Simulation summary

## Cd diffusion in the Σ9 symmetric tilt grain boundary of fcc Cu with (221) boundary plane and [1-10] tilt axis
RPBE results
remark: the same calculation in r2SCAN missed its lab check
migration energy of the Cd–vacancy pair on Cu sites along [1-10]: 0.70 eV
migration energy of the Cd–vacancy pair on Cu sites along [11-4]: 1.13 eV
migration energy of the Cd interstitial or interstitialcy along [1-10]: 0.46 eV